Calculated properties

crystal; space group; theory; computed energy gap [eV]
Ru3Cd7; Im-3m; DFT (r2SCAN); 0.0